Calculated properties

We ran r2SCAN + SOC + Boltzmann transport with a constant mean free path on alpha-RhBi2 (r2SCAN structure, axes b < a < c) (remark: the same calculation in r2SCAN missed its lab check; its Fermi surface is small, so slight doping could change this greatly; so anisotropic that a polycrystal's value can lie far from the mean) and found that its ordinary weak-field Hall coefficient at 295 K (negative if electron-like) (averaged over directions) is 47.7 ×10⁻¹⁰ m³/C. We ran PBEsol on the Σ3 (111)[1-10] symmetric tilt grain boundary in bcc W (pulled along its normal at 0 K with the lateral lattice held, 30-site bicrystal 4.5 Å across at its narrowest with boundaries 14 Å apart, 450 eV cutoff, strain counted from the clean bicrystal's length, tension positive) (remark: not fully relaxed) and found that its normal stress (at 24% strain) is 31.2 GPa. We ran TASK on r2SCAN geometries on SnO2 (space group P42/mnm) with 3.12% of the Sn atoms replaced by Ce (8.6×10²⁰ cm⁻³) (periodic array of neutral dopants, at the undoped r2SCAN lattice, no spin-orbit coupling) (remark: not checked against measurements) and found that its dopant scattering potential for electrons (rms matrix element times cell volume, between states 0.66 Å⁻¹ apart and 1.28 eV from the band edge) is 43 eV Å³. When HNEtMe adsorbed on bare Ge(100), with buckled dimers (p(2×2)) (coverage 0.78 per nm², intact) is calculated with RPBE-D3//r2SCAN+rVV10 (remark: the same calculation in r2SCAN+rVV10 missed its lab check), the adsorption energy (negative if bound) is -1.23 eV.